{"formula": "InGaAlP3", "sg": "Cm", "case": "+1.5% biaxial strain in the (100) plane, other dimensions held", "xc": "r²SCAN", "calculated band gap [eV]": 1.77}
{"formula": "PdCo₂Mn", "sg": "P4mm, #99", "xc": "optB86b-vdW", "calculated band gap [eV]": 0.00}
{"formula": "WO3", "sg": "Pm-3m", "case": "-3% uniaxial strain along [110]", "xc": "PBEsol", "energy relative to the unstrained cell [meV/atom]": 9.108, "uniaxial stress, positive in tension [GPa]": -6.979}
{"formula": "MgZrO₃ (magnesium zirconate)", "sg": "I4/mcm, #140", "xc": "rigid-ion Morse (force field)", "volume [Å³/atom]": 12.9}